Simulation summary

amorphous InGaZnO4 of low density (5.24 g/cm³), In atom (neighbours O at 2.03, 2.09, 2.14, 2.19 and 2.34 Å; H at 2.29 Å; nearest metal Ga at 2.99 Å; 2.29 Å from the defect) at interstitial H (charge 0; as H on metal; nearest metals In at 2.3 Å, Ga at 3.1 Å, In at 3.1 Å, Zn at 3.2 Å and In at 3.2 Å) by DFT (r2SCAN) (remark: a learned potential made the glass; this form is never the stable one in HSE06) => local s spin magnetization inside the PAW sphere -0.009 electrons, α minus β p-electron population in the atom's PAW sphere 0.000 electrons, l = 2 spin population in the atom's PAW augmentation sphere 0.011 electrons
amorphous InGaO_x (In/Ga = 1/1), Ga atom (neighbours O at 1.81, 1.83 and 1.83 Å; nearest metal Ga at 2.73 Å; 1.77 Å from the defect) at an O vacancy (charge +1; the missing O was bonded to 1 In and 2 Ga; nearest metals Ga at 1.7 Å, Ga at 1.8 Å, In at 2.5 Å, In at 3.5 Å and In at 3.8 Å) by HSE06 on r2SCAN geometries (remark: a learned potential made the glass; this form is never the stable one in HSE06) => local s spin magnetization inside the PAW sphere 0.030 electrons, α minus β p-electron population in the atom's PAW sphere 0.071 electrons, l = 2 spin population in the atom's PAW augmentation sphere 0.019 electrons
amorphous GaZnO_x (Ga/Zn = 1/5), O atom (neighbours Zn at 1.96 Å (which has 4 O), Zn at 1.98 Å (4 O), Zn at 1.98 Å (4 O), Zn at 2.07 Å (4 O); 2.46 Å from the defect) with the most spin in its sphere at interstitial H (charge 0; as H on metal; nearest metals Zn at 1.7 Å, Zn at 1.8 Å, Zn at 3.1 Å, Zn at 3.3 Å and Ga at 3.3 Å) by HSE06 on r2SCAN geometries (remark: a learned potential made the glass; the structure isn't a minimum in HSE06; this form is never the stable one in HSE06) => local s spin magnetization inside the PAW sphere 0.005 electrons, α minus β p-electron population in the atom's PAW sphere 0.223 electrons
non-crystalline In–Ga–Zn oxide with [In]:[Ga]:[Zn] = 2:3:1, O atom (neighbours Ga at 1.85 Å (which has 4 O), Ga at 2.01 Å (5 O), In at 2.15 Å (6 O); 2.48 Å from the defect) at an O vacancy holding one H (charge 0; as H on metal; the missing O was bonded to 1 In and 2 Ga; nearest metals In at 1.8 Å, Ga at 1.9 Å, Ga at 2.4 Å, Zn at 2.8 Å and In at 3.0 Å) by LAK on r2SCAN geometries (remark: a learned potential made the glass; this form is never the stable one in HSE06) => local s spin magnetization inside the PAW sphere 0.003 electrons, α minus β p-electron population in the atom's PAW sphere 0.037 electrons
amorphous Ga-Zn oxide (Ga:Zn = 5:1), O atom (neighbours Ga at 1.90 Å (which has 5 O), Ga at 1.91 Å (4 O), Ga at 1.92 Å (4 O); 2.31 Å from the defect) at interstitial H (charge 0; as H on metal; nearest metals Ga at 2.0 Å, Ga at 2.4 Å, Ga at 2.9 Å, Ga at 3.0 Å and Ga at 3.0 Å) by HSE06 on r2SCAN geometries (remark: a learned potential made the glass; this form is never the stable one in HSE06) => local s spin magnetization inside the PAW sphere 0.008 electrons, α minus β p-electron population in the atom's PAW sphere 0.064 electrons
non-crystalline In–Ga–Zn oxide with [In]:[Ga]:[Zn] = 2:1:3, Zn atom (neighbours O at 1.89, 1.96 and 1.98 Å; nearest metal In at 2.77 Å; 1.91 Å from the defect) with the most spin in its sphere at an O vacancy (charge +1; the missing O was bonded to 3 In and 1 Zn; nearest metals Zn at 1.9 Å, In at 2.1 Å, In at 2.6 Å, In at 2.6 Å and In at 3.2 Å) by LAK on r2SCAN geometries (remark: a learned potential made the glass; it may ionize in a larger cell; this form is never the stable one in HSE06) => local s spin magnetization inside the PAW sphere 0.068 electrons, α minus β p-electron population in the atom's PAW sphere 0.068 electrons, l = 2 spin population in the atom's PAW augmentation sphere 0.004 electrons
non-crystalline In–Ga–Zn oxide with [In]:[Ga]:[Zn] = 1:3:6, Zn atom (neighbours O at 1.92, 2.00 and 2.07 Å; nearest metal Ga at 2.89 Å; 1.8 Å from the defect) with the most spin in its sphere at an O vacancy (charge +1; the missing O was bonded to 1 In, 1 Ga and 2 Zn; nearest metals Zn at 1.8 Å, Zn at 1.9 Å, Ga at 2.3 Å, In at 2.5 Å and Zn at 2.8 Å) by DFT (r2SCAN) (remark: a learned potential made the glass; this form is never the stable one in HSE06) => local s spin magnetization inside the PAW sphere 0.063 electrons, α minus β p-electron population in the atom's PAW sphere 0.051 electrons, l = 2 spin population in the atom's PAW augmentation sphere 0.001 electrons
amorphous InGaO_x (In/Ga = 1/5), Ga atom (neighbours O at 1.84, 1.85, 1.86 and 1.89 Å; nearest metal Ga at 3.28 Å; 3.02 Å from the defect) at interstitial H (charge 0; as unbonded H; nearest metals Ga at 2.2 Å, Ga at 2.9 Å, Ga at 3.0 Å, Ga at 3.1 Å and Ga at 3.1 Å) by HSE06 on r2SCAN geometries (remark: a learned potential made the glass; this form is never the stable one in HSE06) => local s spin magnetization inside the PAW sphere -0.001 electrons, α minus β p-electron population in the atom's PAW sphere -0.001 electrons, l = 2 spin population in the atom's PAW augmentation sphere 0.000 electrons
amorphous In-Ga-Zn oxide (In:Ga:Zn = 2:1:1), O atom (neighbours In at 2.15 Å (which has 5 O), In at 2.18 Å (5 O), In at 2.21 Å (6 O), In at 2.22 Å (5 O); 2.6 Å from the defect) at an O vacancy (charge +1; the missing O was bonded to 3 In and 1 Zn; nearest metals In at 2.0 Å, Zn at 2.1 Å, In at 2.3 Å, In at 2.3 Å and In at 3.7 Å) by HSE06 on r2SCAN geometries (remark: a learned potential made the glass; it may ionize in a larger cell; this form is never the stable one in HSE06) => local s spin magnetization inside the PAW sphere 0.010 electrons, α minus β p-electron population in the atom's PAW sphere 0.026 electrons
non-crystalline In–Ga–Zn oxide with [In]:[Ga]:[Zn] = 1:1:2, Ga atom (neighbours O at 1.84, 1.87, 1.88 and 1.92 Å; H at 1.96 Å; nearest metal Ga at 2.80 Å; 1.96 Å from the defect) at interstitial H (charge 0; as H on metal; nearest metals Zn at 1.7 Å, Ga at 2.0 Å, Zn at 2.3 Å, Ga at 2.5 Å and Ga at 3.4 Å) by DFT (r2SCAN) (remark: a learned potential made the glass; the structure isn't a minimum in HSE06; this form is never the stable one in HSE06) => local s spin magnetization inside the PAW sphere -0.007 electrons, α minus β p-electron population in the atom's PAW sphere -0.003 electrons, l = 2 spin population in the atom's PAW augmentation sphere 0.016 electrons
non-crystalline In–Ga–Zn oxide with [In]:[Ga]:[Zn] = 1:4:1, In atom (neighbours O at 2.07, 2.11, 2.16, 2.25 and 2.37 Å; nearest metal Zn at 3.15 Å; 6.42 Å from the defect) at an O vacancy holding one H (charge 0; as H on metal; the missing O was bonded to 3 Ga; nearest metals Ga at 1.8 Å, Ga at 2.0 Å, Ga at 2.3 Å, In at 2.9 Å and Zn at 3.1 Å) by LAK on r2SCAN geometries (remark: a learned potential made the glass; the structure isn't a minimum in HSE06; this form is never the stable one in HSE06) => local s spin magnetization inside the PAW sphere 0.001 electrons, α minus β p-electron population in the atom's PAW sphere 0.001 electrons, l = 2 spin population in the atom's PAW augmentation sphere 0.000 electrons
amorphous In-Ga-Zn oxide (In:Ga:Zn = 1:2:1), H atom (neighbours Zn at 1.78 Å (which has 4 O), Ga at 2.19 Å (5 O); nearest O at 2.11 and 2.59 Å) with the most spin in its sphere at interstitial H (charge 0; as H on metal; nearest metals Zn at 1.8 Å, Ga at 2.2 Å, In at 3.2 Å, In at 3.3 Å and Ga at 3.3 Å) by DFT (r2SCAN) (remark: a learned potential made the glass; the structure isn't a minimum in HSE06; this form is never the stable one in HSE06) => local s spin magnetization inside the PAW sphere 0.255 electrons
amorphous Ga-Zn oxide (Ga:Zn = 2:1), Zn atom (neighbours O at 1.95, 1.96, 1.97, 2.11 and 2.50 Å; nearest metal Zn at 2.90 Å; 4.11 Å from the defect) at an O vacancy (charge +1; the missing O was bonded to 2 Ga and 2 Zn; nearest metals Ga at 1.8 Å, Zn at 2.1 Å, Ga at 2.4 Å, Zn at 2.5 Å and Ga at 3.4 Å) by HSE06 on r2SCAN geometries (remark: a learned potential made the glass; this form is never the stable one in HSE06) => local s spin magnetization inside the PAW sphere 0.003 electrons, α minus β p-electron population in the atom's PAW sphere 0.003 electrons, l = 2 spin population in the atom's PAW augmentation sphere 0.001 electrons
amorphous InGaO_x (In/Ga = 2/1), H atom (neighbours Ga at 1.83 Å (which has 4 O), In at 2.03 Å (4 O), In at 2.43 Å (5 O); nearest O at 2.47 and 2.56 Å) at an O vacancy holding one H (charge 0; as H on metal; the missing O was bonded to 2 In and 1 Ga; nearest metals Ga at 1.9 Å, In at 2.2 Å, In at 2.3 Å, In at 3.4 Å and In at 3.5 Å) by LAK on r2SCAN geometries (remark: a learned potential made the glass; this form is never the stable one in HSE06) => local s spin magnetization inside the PAW sphere 0.006 electrons
amorphous InGaO_x (In/Ga = 3/1), O atom (neighbours Ga at 1.89 Å (which has 3 O), In at 2.17 Å (5 O), In at 2.24 Å (6 O), In at 2.26 Å (6 O); 2.8 Å from the defect) at an O vacancy (charge +1; the missing O was bonded to 2 In and 2 Ga; nearest metals Ga at 1.8 Å, Ga at 2.2 Å, In at 2.5 Å, In at 2.6 Å and In at 3.6 Å) by LAK on r2SCAN geometries (remark: a learned potential made the glass; it may ionize in a larger cell; this form is never the stable one in HSE06) => local s spin magnetization inside the PAW sphere 0.006 electrons, α minus β p-electron population in the atom's PAW sphere 0.041 electrons
amorphous GaZnO_x (Ga/Zn = 1/1), O atom (neighbours Ga at 1.82 Å (which has 3 O), Zn at 1.88 Å (4 O), Zn at 1.93 Å (4 O); 3.35 Å from the defect) at an O vacancy (charge +1; the missing O was bonded to 2 Ga and 1 Zn; nearest metals Ga at 1.8 Å, Zn at 2.1 Å, Ga at 2.6 Å, Zn at 3.2 Å and Ga at 3.5 Å) by LAK on r2SCAN geometries (remark: a learned potential made the glass; this form is never the stable one in HSE06) => local s spin magnetization inside the PAW sphere 0.006 electrons, α minus β p-electron population in the atom's PAW sphere 0.061 electrons